Calculated properties

Sc₄Ga₂CN (P-3m1) by DFT-r2SCAN -> nearest neighbours (Sc–N) 2.25 Å, nearest neighbours (Sc–C) 2.26 Å, nearest neighbours (Sc–Ga) 2.96 Å
TiVO4 (P1) by r²SCAN+U -> nearest neighbours (V–O) 1.74 Å, nearest neighbours (Ti–O) 1.86 Å
intermetallic LaY₆In (P4/mmm) by DFT-r2SCAN -> nearest neighbours (Y–In) 3.48 Å, nearest neighbours (Y–Y) 3.48 Å, nearest neighbours (La–Y) 3.57 Å
potassium copper neptunium oxide (K₄CuNp₃O₁₂) (I4/mmm) by DFT-r2SCAN -> nearest neighbours (Np–O) 1.88 Å, nearest neighbours (Cu–O) 2.14 Å, nearest neighbours (K–O) 2.94 Å
sodium uranium oxide (NaU₃O₈) (P-62m) by r²SCAN+U -> nearest neighbours (U–O) 2.11 Å, nearest neighbours (Na–O) 2.37 Å
intermetallic Hf₅Ga (Cmmm) by DFT-r2SCAN -> nearest neighbours (Hf–Ga) 3.06 Å, nearest neighbours (Hf–Hf) 3.06 Å
AgPdCl₂F₄ (P-1) by DFT-r2SCAN -> nearest neighbours (Pd–F) 1.93 Å, nearest neighbours (Ag–F) 2.23 Å, nearest neighbours (Pd–Cl) 2.31 Å
strontium arsenide (Sr₃As) (R-3m) by r²SCAN+rVV10 -> nearest neighbours (Sr–As) 3.06 Å, nearest neighbours (Sr–Sr) 4.12 Å